DFT results

Nb2La2N5 (C2/m) | r2SCAN meta-GGA | states at the Fermi level 0.17 per eV per atom
YGdCs2Te4 (P-3m1) | r2SCAN+rVV10 shifted to the HSE06 gap | calculated onset above band gap 0.54 eV | onset of direct absorption at 10 per μm 2.82 eV | direct absorption at 589 nm 0.19 per μm | efficiency of an ideal solar cell 0.5 μm thick by direct absorption 12.5 %
VCN2F (Cmcm) | r2SCAN+rVV10 | electrons per atom (filled shells, F 2p) 5.6 | band centre from the valence band top (filled shells, F 2p) -5.70 eV
HfRh7As2 (I4/mmm) | r2SCAN meta-GGA | mean Bader charge (Hf) 1.83 e | mean Bader charge (Rh) -0.31 e | mean Bader charge (As) 0.17 e
BaAgCuBr5 (C2/c) | r2SCAN+U+rVV10 | field gradient Vzz (Ag) 1.70 ×10²¹ V/m² | field gradient's asymmetry (Ag) 0.97 | field gradient Vzz (Ba) 8.33 ×10²¹ V/m² | field gradient's asymmetry (Ba) 0.09 | quadrupole coupling size (Ba) 47.5 MHz | highest NQR line (Ba) 23.8 MHz
SnMgSrBa (F-43m) | r2SCAN meta-GGA | reflectance (450 nm) 66 % | reflectance (550 nm) 57 % | reflectance (633 nm) 52 % | reflectance (650 nm) 52 %
ScGdSb (P4/nmm) | r2SCAN+rVV10 | bulk modulus 73 GPa
La4GeTe2Se (P2/m) | HSE06 hybrid DFT | calculated band gap 0.0 eV
beta′-ZnAg | r2SCAN meta-GGA | electrons per atom (filled shells, Ag 4d) 9.9 | band centre from the Fermi level (filled shells, Ag 4d) -5.42 eV | electrons per atom (filled shells, Zn 3d) 10 | band centre from the Fermi level (filled shells, Zn 3d) -7.85 eV
IrZrP (P21/m) | r2SCAN meta-GGA | nearest neighbours (Ir–P) 2.38 Å | nearest neighbours (Zr–P) 2.66 Å
IrMo2Ta3 (Cmmm) | r2SCAN meta-GGA | states at the Fermi level 0.36 per eV per atom
Sn2Ag2Sc2La (R-3m) | r2SCAN meta-GGA | states at the Fermi level 0.58 per eV per atom